With r²SCAN+rVV10, we obtain for Zn/Ru(0001) (single adatom, B step, triangular microfacet) (remark: this method missed its lab check on barriers; the slab's magnetism may be an artefact) a hop barrier for an adatom attached at the step's foot, moving along the step of 0.373 eV.